[r²SCAN+U+rVV10 shifted to the HSE06 gap] KVCl₅ (Imm2): calculated absorption onset energy minus bandgap = 0.06 eV, direct absorption onset at α = 10 μm⁻¹ = 3.54 eV, direct-transition absorption coefficient α(589 nm) = 0.00 per μm, ideal PCE at 0.5 μm absorber thickness (direct transitions only) = 4.9 %
[r²SCAN shifted to the HSE06 gap] Ag₂GeSiS₄ (Pmn2₁): calculated absorption onset energy minus bandgap = 0.45 eV, direct absorption onset at α = 10 μm⁻¹ = 3.05 eV, direct-transition absorption coefficient α(589 nm) = 0.00 per μm, ideal PCE at 0.5 μm absorber thickness (direct transitions only) = 4.3 %
[r²SCAN+U shifted to the HSE06 gap] Dy₅Mo₂O₁₂ (C2) (remark: 4f levels left out): calculated absorption onset energy minus bandgap = 0.26 eV, direct absorption onset at α = 10 μm⁻¹ = 3.58 eV, direct-transition absorption coefficient α(589 nm) = 0.39 per μm, ideal PCE at 0.5 μm absorber thickness (direct transitions only) = 10.5 %
[r²SCAN shifted to the HSE06 gap] Na₂Mn₂TiS₆ (C2/m): calculated absorption onset energy minus bandgap = 0.15 eV, direct absorption onset at α = 10 μm⁻¹ = 1.50 eV, direct-transition absorption coefficient α(589 nm) = 22 per μm, ideal PCE at 0.5 μm absorber thickness (direct transitions only) = 28.2 %
[r²SCAN+rVV10 shifted to the HSE06 gap] SrCaAs₂ (P6̄2m): calculated absorption onset energy minus bandgap = 1.36 eV, direct absorption onset at α = 10 μm⁻¹ = 2.55 eV, direct-transition absorption coefficient α(589 nm) = 2.0 per μm, ideal PCE at 0.5 μm absorber thickness (direct transitions only) = 5.6 %
[r²SCAN+rVV10 shifted to the HSE06 gap] Na5UTe5 (C2/m): calculated absorption onset energy minus bandgap = 0.09 eV, direct absorption onset at α = 10 μm⁻¹ = 1.27 eV, direct-transition absorption coefficient α(589 nm) = 20 per μm, ideal PCE at 0.5 μm absorber thickness (direct transitions only) = 30.2 %
[r²SCAN shifted to the HSE06 gap] Cu₄CoGe₂S₇ (C2): calculated absorption onset energy minus bandgap = 0.11 eV, direct absorption onset at α = 10 μm⁻¹ = 2.06 eV, direct-transition absorption coefficient α(589 nm) = 17 per μm, ideal PCE at 0.5 μm absorber thickness (direct transitions only) = 25.6 %
[r²SCAN shifted to the HSE06 gap] RuP₂O₇ (P1̄): calculated absorption onset energy minus bandgap = 0.03 eV, direct absorption onset at α = 10 μm⁻¹ = 3.21 eV, direct-transition absorption coefficient α(589 nm) = 0.00 per μm, ideal PCE at 0.5 μm absorber thickness (direct transitions only) = 12.7 %
[r²SCAN+rVV10 shifted to the HSE06 gap] AlAsS₃ (C2/m): calculated absorption onset energy minus bandgap = 0.41 eV, direct absorption onset at α = 10 μm⁻¹ = 3.50 eV, direct-transition absorption coefficient α(589 nm) = 0.00 per μm, ideal PCE at 0.5 μm absorber thickness (direct transitions only) = 9.5 %
[r²SCAN+rVV10 shifted to the HSE06 gap] YZnInTe₃ (Cmcm): calculated absorption onset energy minus bandgap = 0.45 eV, direct absorption onset at α = 10 μm⁻¹ = 2.53 eV, direct-transition absorption coefficient α(589 nm) = 3.8 per μm, ideal PCE at 0.5 μm absorber thickness (direct transitions only) = 20.8 %
[r²SCAN+rVV10 shifted to the HSE06 gap] bismuth trisulfide (Bi₂S₃) (R3̄c): calculated absorption onset energy minus bandgap = 0.36 eV, direct absorption onset at α = 10 μm⁻¹ = 2.36 eV, direct-transition absorption coefficient α(589 nm) = 3.4 per μm, ideal PCE at 0.5 μm absorber thickness (direct transitions only) = 19.6 %
[r²SCAN shifted to the HSE06 gap+SOC] BiAl₂Se₄ (P4/nnc): calculated absorption onset energy minus bandgap = 0.07 eV, direct absorption onset at α = 10 μm⁻¹ = 2.33 eV, direct-transition absorption coefficient α(589 nm) = 0.00 per μm, ideal PCE at 0.5 μm absorber thickness (direct transitions only) = 17.9 %